According to DFT (r2SCAN), an As vacancy near the interface of HfO2 on Ga-terminated GaAs(001) (4.7 Å into the GaAs from interface 1, the upper cation-terminated (001) face of GaAs against HfO2, at a site bonded to 4 Ga) (remark: one site in one model; the defect moves or rebonds away from this site; not converged with the cell's size; the same calculation in HSE06 missed its lab check) has a transition level above valence band of GaAs (-1/-3) of 0.73 eV.